Computed values

| Crystal | Symmetry | Method | K_0 [GPa] |
|---|---|---|---|
| rhombohedral BaAlBTiO6 | R3 | PBE | 89 |
| trigonal MnPdTe2 | P-3m1 | MACE-MPA-0 (machine-learned potential) | 47 |
| orthorhombic BaSnHfZrO6 | Fmm2 | MACE-MPA-0+D3(BJ) (machine-learned potential) | 146 |
| cubic Ca4SiBr4 | P-43m | PET-OMAD-S (machine-learned potential) | 28 |